We ran r2SCAN on MgZnO2 (Pmc21) with Ga on 6.25% of the Zn sites (1.3×10²¹ cm⁻³) (ordered alloy, periodic array of neutral dopants, at the undoped r2SCAN lattice, no spin-orbit coupling) (remark: not checked against measurements) and found that its electron Fermi energy (EF − Ec) from the unperturbed host band structure at the same carrier concentration is 1.096 eV and its DOS(EF) of the pristine host under equivalent rigid-band electron doping is 2.3e+21 per eV per cm³.
When heavily Zr-doped GaN (P6₃mc) at a doping level of 6.1×10²⁰ cm⁻³ (1.39% of Ga replaced) (periodic array of neutral dopants, at the undoped r2SCAN lattice, no spin-orbit coupling) is calculated with LAK on r2SCAN geometries (remark: not checked against measurements), the Fermi level relative to the conduction band minimum of the undoped host at the same electron concentration with a jellium background is 0.931 eV.
When the F-43m phase of BP with Te-for-P substitution at 3.12% of the P positions (doping level 1.3×10²¹ cm⁻³) (periodic array of neutral dopants, at the undoped r2SCAN lattice, no spin-orbit coupling) is calculated with LAK on r2SCAN geometries (remark: not checked against measurements), the electron Fermi energy (EF − Ec) from the unperturbed host band structure at the same carrier concentration is 0.296 eV and the DOS(EF) of the pristine host under equivalent rigid-band electron doping is 6.9e+21 per eV per cm³.
When α-Ga2O3 (R-3c) with Nb on 6.25% of the Ga sites (2.6×10²¹ cm⁻³) (periodic array of neutral dopants, at the undoped r2SCAN lattice, no spin-orbit coupling) is calculated with r2SCAN (remark: not checked against measurements; the band is ill-defined, so it's taken as rigid; dopant states pin the Fermi level, so the carrier count is an estimate), the EF − E_CBM is 0.252 eV.